r²SCAN+rVV10 gives CuTe<sub>2</sub>Cl (No. 14) an electron occupation of the 3p subshell per chlorine atom of 5.6 and a centre of gravity of the occupied Cl 3p states with respect to the top of the valence band of -3.58 eV.

r2SCAN meta-GGA predicts that YScPtAu (F-43m) has an electron occupation of the 4d subshell per yttrium atom of 2.2, a centroid of the occupied Y 4d PDOS (E<sub>F</sub> = 0) of -3.01 eV, an electron occupation of the 3d subshell per scandium atom of 1.7, a centroid of the occupied Sc 3d PDOS (E<sub>F</sub> = 0) of -2.48 eV, an electron occupation of the 5d subshell per platinum atom of 9.0 and a centroid of the occupied Pt 5d PDOS (E<sub>F</sub> = 0) of -3.43 eV.

r2SCAN meta-GGA predicts that RbBa<sub>2</sub>P<sub>5</sub>O<sub>15</sub> (No. 7) has an electron occupation of the 4p subshell per rubidium atom of 6.0, a centre of gravity of the occupied Rb 4p states with respect to the top of the valence band of -7.86 eV, an electron occupation of the 5p subshell per barium atom of 5.9, a centre of gravity of the occupied Ba 5p states with respect to the top of the valence band of -9.76 eV, an electron occupation of the 3p subshell per phosphorus atom of 1.2 and a centre of gravity of the occupied P 3p states with respect to the top of the valence band of -5.46 eV.

r2SCAN meta-GGA gives La<sub>3</sub>CoSi<sub>3</sub> (No. 12) an electron occupation of the 3p subshell per silicon atom of 2.9 and a centroid of the occupied Si 3p PDOS (E<sub>F</sub> = 0) of -2.46 eV.

r²SCAN+rVV10 gives PbHgO (No. 129) an electron occupation of the 2p subshell per oxygen atom of 4.9 and a centroid of the occupied O 2p PDOS (E<sub>F</sub> = 0) of -3.15 eV.

r2SCAN meta-GGA predicts that BaFePu<sub>2</sub>N<sub>4</sub> (No. 63) has an electron occupation of the 5f subshell per plutonium atom of 5.0, a centroid of the occupied Pu 5f PDOS (E<sub>F</sub> = 0) of -1.47 eV, an electron occupation of the 2p subshell per nitrogen atom of 4.0 and a centroid of the occupied N 2p PDOS (E<sub>F</sub> = 0) of -3.12 eV.

r²SCAN+rVV10 predicts that C<sub>13</sub>H<sub>18</sub>N<sub>2</sub>O<sub>4</sub> (No. 9) has an electron occupation of the 2p subshell per carbon atom of 2.8, a centre of gravity of the occupied C 2p states with respect to the top of the valence band of -4.72 eV, an electron occupation of the 1s subshell per hydrogen atom of 0.6, a centre of gravity of the occupied H 1s states with respect to the top of the valence band of -6.06 eV, an electron occupation of the 2p subshell per oxygen atom of 4.9 and a centre of gravity of the occupied O 2p states with respect to the top of the valence band of -3.45 eV.

r²SCAN+rVV10 gives C<sub>18</sub>H<sub>13</sub>BrN<sub>2</sub>O (No. 2) an electron occupation of the 2p subshell per carbon atom of 2.7, a centre of gravity of the occupied C 2p states with respect to the top of the valence band of -5.39 eV, an electron occupation of the 1s subshell per hydrogen atom of 0.7, a centre of gravity of the occupied H 1s states with respect to the top of the valence band of -6.56 eV, an electron occupation of the 2p subshell per oxygen atom of 3.8 and a centre of gravity of the occupied O 2p states with respect to the top of the valence band of -6.13 eV.